DFT results

We ran r2SCAN+rVV10, against HSE06's band edges on Te on I's site in CsSn2I5 [I4/mcm] and found that its dopant's acceptor level above the valence-band top is 0.87 eV and its defect's deepest level, from the nearer band edge is 0.87 eV. We ran r2SCAN+rVV10, against HSE06's band edges on substitutional P on the S site in BeS2Zn [I-42d] and found that its dopant's acceptor level above the valence-band top is 1.34 eV and its defect's deepest level, from the nearer band edge is 1.34 eV. We ran r2SCAN+rVV10, against HSE06's band edges on Te on I's site in ThSnI6 [P-31c] and found that its dopant's acceptor level above the valence-band top is 0.71 eV and its defect's deepest level, from the nearer band edge is 0.71 eV. When substitutional S on the Cl site in rhombohedral cesium germanium chloride [R3m] is calculated with a hydrogen-like model (on r2SCAN+rVV10's band mass), the dopant's acceptor level above the valence-band top is 0.03 eV and the defect's deepest level, from the nearer band edge is 0.03 eV.